At the r²SCAN level, Nb$_3$Mn$_3$Ge$_2$Si (space group P$\bar{6}$2m, no. 189) shows a number of 4d electrons per niobium atom in filled states of 4.5, an occupied Nb 4d band centre relative to E$_F$ of -2.41 eV, a number of 3d electrons per manganese atom in filled states of 5.7, an occupied Mn 3d band centre relative to E$_F$ of -2.62 eV, a number of 4s electrons per germanium atom in filled states of 1.3 and an occupied Ge 4s band centre relative to E$_F$ of -9.72 eV.